Simulation summary

crystal	symmetry	system	theory	remark	result
Ba2CuO4	I4/mmm, no. 139	neutral vacant O site (Va_O) (next to 1 Cu), 35-atom cell, from the pure elements	optPBE-vdW	doubtful: it includes the strain energy of another functional's geometry	formation energy 0.93 eV
ordered Sn0.5Si3Ge2.5C	R3m, no. 160	Pb incorporated on the Si sublattice (Pb_Si) (site 5 of 6), 1 in 18	r2SCAN+SOC	-	density of states within about 0.4 eV of the Fermi level 0.060 states/eV per atom